With r2SCAN meta-GGA, we obtain for Li$_4$La$_7$Sb$_5$O$_{24}$ (space group R3) an electronic dielectric constant of 4.29, a lowest Γ-point optical vibrational wavenumber of -76 1/cm and a max. Gamma-point phonon frequency (incl. LO/TO splitting) of 703 1/cm.